Simulation summary

A film with its surfaces parallel to the (110) planes of Pd5Sn (about 9 Å thick ({111} on the underlying cubic axes), with Ni for the outermost Pd) was studied in HSEsol, where its net magnetic moment μ equals 0.43 μB per atom.

Within HSE, Y3UBi4 (Pm-3m, No. 221) is found to have a net magnetic moment μ of 0.38 μB per atom.